First-principles data

According to r2SCAN meta-GGA, an O atom (neighbours Zn at 1.90 Å (which has 5 O), Zn at 2.00 Å (4 O), In at 2.13 Å (5 O); 2.42 Å from the defect) at an O vacancy holding one H (charge -1; as H on metal; the missing O was bonded to 2 Ga and 1 Zn; nearest metals Zn at 1.4 Å, Ga at 1.4 Å, Ga at 2.0 Å, Zn at 3.4 Å and Zn at 3.7 Å) in amorphous InGaZnO4 (cooled at 3 K/ps) (remark: such values missed their lab check; a learned potential made the glass; it may ionize in a larger cell; metals trap two of the electrons, and in HSE06 such forms are almost never as stable as charge +1) has a C_Q (e²qQ/h) of ¹⁷O of -2.47 MHz and a quadrupolar asymmetry parameter ηQ of 0.14.
According to LAK on r²SCAN geometries, an O atom (bonded to 1 In, 1 Ga and 1 Zn at 1.82 to 2.07 Å) in amorphous phase of In-Ga-Zn-O with 4:2:3 cation stoichiometry (defect-free quenched configuration #3) (remark: such values missed their lab check; a learned potential made the glass) has a C_Q (e²qQ/h) of ¹⁷O of 3.90 MHz.
According to r2SCAN meta-GGA, an O atom (bonded to 2 In and 2 Zn; 3.18 Å from the defect) at an O vacancy holding one H (charge +1; as H on metal; the missing O was bonded to 2 In and 2 Zn; nearest metals Zn at 1.8 Å, In at 2.2 Å, In at 2.4 Å, Zn at 2.6 Å and Zn at 3.0 Å) in In-Zn-O in the amorphous phase (In:Zn at. ratio 1:3) (remark: such values missed their lab check; a learned potential made the glass; the sign means little, as η is near 1) has a C_Q (e²qQ/h) of ¹⁷O of -3.05 MHz and a quadrupolar asymmetry parameter ηQ of 0.91.
At the r2SCAN meta-GGA level, an O atom (bonded to 2 In, 1 Ga and 1 Zn; 3.43 Å from the defect) at an O vacancy holding one H (charge +1; as H on metal; the missing O was bonded to 1 In, 1 Ga and 1 Zn; nearest metals Ga at 1.7 Å, Zn at 2.1 Å, In at 2.1 Å, In at 3.6 Å and In at 3.8 Å) in amorphous phase of In-Ga-Zn-O with 2:1:1 cation stoichiometry (remark: such values missed their lab check; a learned potential made the glass) shows a C_Q (e²qQ/h) of ¹⁷O of 1.54 MHz and a quadrupolar asymmetry parameter ηQ of 0.48.
At the HSE06 on r²SCAN geometries level, an O atom (bonded to 3 In and 1 Zn; 3.10 Å from the defect) at an O vacancy holding one H (charge -1; as H on metal; the missing O was bonded to 3 In; nearest metals In at 2.1 Å, In at 2.1 Å, In at 2.2 Å, Ga at 3.3 Å and In at 3.3 Å) in amorphous phase of In-Ga-Zn-O with 2:1:2 cation stoichiometry (remark: such values missed their lab check; a learned potential made the glass; metals trap two of the electrons, and in HSE06 such forms are almost never as stable as charge +1) shows a C_Q (e²qQ/h) of ¹⁷O of -2.44 MHz.
According to LAK on r²SCAN geometries, an O atom (bonded to 1 In and 3 Zn; 2.79 Å from the defect) at an O vacancy holding one H (charge -1; as H on metal; the missing O was bonded to 1 In, 1 Ga and 2 Zn; nearest metals Zn at 1.9 Å, Ga at 1.9 Å, In at 2.2 Å, Zn at 2.3 Å and Zn at 3.4 Å) in amorphous phase of In-Ga-Zn-O with 5:1:6 cation stoichiometry (remark: such values missed their lab check; a learned potential made the glass; it may ionize in a larger cell; metals trap two of the electrons, and in HSE06 such forms are almost never as stable as charge +1) has a C_Q (e²qQ/h) of ¹⁷O of -0.97 MHz.